Calculated properties

Within HSE06 on r²SCAN+rVV10 geometries, Hf-doped CaTiO3 perovskite (2 Hf replacing Ti per 8 f.u.) (single quasirandom atomic arrangement, relaxed to σij = 0) (remark: not checked against measurements) is found to have an energy measured from the phase-separated perovskites 0.75 CaTiO3 + 0.25 CaHfO3 of 54.2 meV per formula unit.